1. AlCl3 adsorbed on bare zinc-blende ZnS(110), coverage 0.82 per nm², intact: r2SCAN+rVV10 shortest Cl_ads–Zn_surf bond distance 2.50 Å, shortest Al_ads–S_surf bond distance 2.31 Å, largest adsorption-induced change in Al-Cl bond length 0.102 Å